Simulation summary

LuInAl2O6 (P4/mmm) / HISS / computed band gap 1.73 eV
hexagonal Zr4GeC2Se (P-6m2) / vdW-DF3-opt2 / computed band gap 0.00 eV
triclinic C2H6N10S2 (P-1), pressurized to 6 GPa / rVV10 / computed band gap 1.66 eV
Ta2MoAs6 (C222) / mBEEF / computed band gap 0.00 eV
RuPt4NiSi4 (Amm2), +1% uniaxial strain along [100], other dimensions held / DFT-PBEsol / computed band gap 0.00 eV
triclinic C14H10Cl4FeO2S7 (P-1) / r²SCAN+D3(BJ)+SOC / computed band gap 0.46 eV
orthorhombic perovskite MgTiO3 (Pnma) / evGW@r²SCAN / computed band gap 4.96 eV; vs lab value: MgTiO3 (geikielite, R-3): band gap = 3.7 eV
monoclinic Rb3NbSe3Te (Cc) / MGGAC / computed band gap 2.31 eV